Computed values

| crystal | space group | system | theory | remark | highest spin magnetic moment among all atomic sites [μB] |
|---|---|---|---|---|---|
| SrHOBr | P63mc | N substituting for O, 1 in 8 | DFT (PBEsol) | doubtful: differences from other cells or methods may come from unequal k-meshes, smearings or other settings | 0.278 |